First-principles data

[r2SCAN+SOC] TaIrCoAl (P4mm, No. 99), Ti incorporated on the Ta sublattice, 1 in every 8 substituted (remark: doubtful: it includes the strain energy of another functional's geometry): substitution energy = -0.3 eV
[DFT-r2SCAN] famatinite-type Cu₃AsSe₄: lattice parameter a = 5.564 Å, unit cell dimension c = 11.06 Å [experimental value: a = 5.57, c = 10.957 Å (298 K)]
[PET-OMat-S (machine-learned potential)] MgCd5S6 (R3), Zn substituting for Cd (site 3 of 3), 1 in 20: substitution energy = -0.2 eV
[DFT-HSE06] zircon-type BiVO₄(100) surface, 11.0 Å thick film: theoretical band gap Eg = 3.8 eV
[DFT-PBEsol] PdSnSe₃ (C2/m, No. 12), neutral missing Sn atom, pure-element reservoirs, 30-atom supercell (remark: doubtful: it includes the strain energy of another functional's geometry): defect formation energy = 2.6 eV
[DFT-r2SCAN] HfZrPt2 (P4mm): mean atomic volume = 19 Å^3/atom
[PET-OMat-S (machine-learned potential)] Ta3NbW4 (I4mm): bulk elastic modulus = 230 GPa
[DFT-r2SCAN] Ru₂CoAl₃(101) surface (P4/mmm, No. 123), 13.9 Å thick film: density of states N(E) averaged over approximately EF ± 0.2 eV = 0.709 states/eV per atom
[DFT-PBEsol] SrCa₂Pd₂ (P4/mbm, No. 127): bulk elastic modulus = 42 GPa
[MS1] ordered Mg₀.₂₅Zn₀.₇₅Se₀.₅Te₀.₅ (P3m1, No. 156), Sb incorporated on the Zn sublattice (next to 1 Se and 3 Te), 1 in every 12 substituted (remark: doubtful: it includes the strain energy of another functional's geometry): substitution energy = 2.6 eV
[DFT-r2SCAN] double perovskite Ba₂LuIrO₆, neutral missing Ba atom, pure-element reservoirs, 30-atom supercell: defect formation energy = 7.0 eV
[DFT-r2SCAN] V₃Te₂ (I4/mmm, No. 139), S incorporated on the Te sublattice, 1 in every 10 substituted (remark: doubtful: it includes the strain energy of another functional's geometry): substitution energy = -1.3 eV
[MACE-MPA-0 (machine-learned potential)] NaCl-type UAs(001) surface, 11.4 Å thick film: surface energy = 0.9 J/m2
[DFT-PBEsol] BaCa₆(10-10) surface (R-3, No. 148), 14.2 Å thick film: mean distance to the closest neighbouring atom = 3.697 Å, vertical distance between the film's topmost and bottommost nuclei = 12.92 Å, minimum atomic pair distance r_min = 3.627 Å
[DFT-r2SCAN] In₂Ga₅P₂As₅ (P1, No. 1): lattice parameter a = 4.048 Å, lattice parameter b = 7.015 Å, unit cell dimension c = 12.17 Å
[DFT-HSE06] Ca₂MnN₃ (P-1, No. 2) (remark: doubtful): theoretical band gap Eg = 0.9 eV
[DFT-r2SCAN] BaAgF₆(010) surface (C2/m, No. 12), 3.8 Å thick film: density of states N(E) averaged over approximately EF ± 0.2 eV = 0.396 states/eV per atom
[DFT-PBEsol] CrIr₂Rh (Ama2, No. 40), Ru incorporated on the Rh sublattice, 1 in every 8 substituted: substitution energy = 0.0 eV
[DFT-HSE06] HfMoO₄(110) surface (I4₁/amd, No. 141), 5.3 Å thick film: surface energy = 1.8 J/m2
[DFT-r2SCAN] Ti₂V₄Co₅Ir (Imm2, No. 44): mean atomic volume = 13 Å^3/atom
[PBEsol+D3(BJ)] InGeTe (R-3m, No. 166), 2D sheet, 1-layer slab: cleavage energy = 0.6 J/m2
[DFT-r2SCAN] La2MoO6 (I41/acd), Cu substituting for Mo, 1 in 4: substitution energy = 11.6 eV
[DFT-PBEsol] YCuSTe (R-3m): heat of formation = -1.1 eV/atom
[MACE-MPA-0 (machine-learned potential)] Ti₂GeO₆ (C222, No. 21) (remark: doubtful: the cell and its end members may not have kept one structure): alloy formation enthalpy from the P6222 parent compounds TiO₂ and GeO₂ = -23.02 meV atom⁻¹